First-principles data

Si2SnGe [P-4m2] by PBE => volume 24.8 Å³/atom
MnP-type PdSn(1 0 0) surface, 9.3 Å thick film by PBE => density of states within about 0.2 eV of the Fermi level 0.419 states/eV per atom